Calculated properties

compound & space group & system & functional & remark & result \\
\hline
calcium- and silicon-codoped wurtzite AlN, with 8.33% and 8.33% of cation sites occupied, respectively & - & (0001) film, biaxial strain ε = +3%, one quasi-random cation arrangement in an Al₄₀Ca₄Si₄N₄₈ cell & DFT-PBEsol & the same calculation in r2SCAN+rVV10 missed its lab check & electromechanical coupling coefficient k_t² 17.5 % \\
Hf1 O4 Zr1 & Pc, no. 7 & substitutional F on the O site complexed with H at an interstitial site, polar orthorhombic phase, Hf and Zr in alternate (001) planes, charge +1, spin 1/2, on the O site with 1 Hf and 2 Zr at a mean 2.11 Å, about C1 symmetry, nucleus: Zr with 7 O at 2.07 to 2.21 Å, 3.34 Å from the atom with the most spin & DD-PBE0 on HSE06 geometries & this charge is never the stable one & site spin magnetisation (Voronoi-cell integration) 0.084 electrons \\